1. β-silicon nitride, germanium–hydrogen complex (Ge_Si–H_i), charge state +1: DFT (r2SCAN) (remark: such values missed their lab check) initial-state N 1s core-level binding energy shift relative to the pristine crystal for an atom 3.3 Å from the defect center 0.66 eV, initial-state N 1s core-level binding energy shift relative to the pristine crystal for an atom 3.7 Å from the defect center 0.57 eV